compound; case; functional; remark; result
wurtzite Al0.833Mg0.083Zr0.083N, 180° domain wall, (10-10) wall plane; zigzag inversion domain wall IDB*, one random distribution of the alloying elements, 216 sites in the model; r2SCAN+rVV10; -; "a (single domain) 3.174 Å; c-axis length of the single-domain crystal 5.006 Å"
anatase TiO2 supercell of 16 formula units with 1 Ti replaced by Be and 2 H added interstitially; lowest-energy configuration found, zero stress, space group P1, axes of the ideal anatase cell with a ≤ b; LDA; not checked against measurements; "unit-cell dimension a 3.733 Å; lattice parameter b 3.749 Å; c-axis lattice constant 9.479 Å; V_cell/Z 33.17 Å^3; maximum deviation of the cell angles from 90° 0.4 degrees"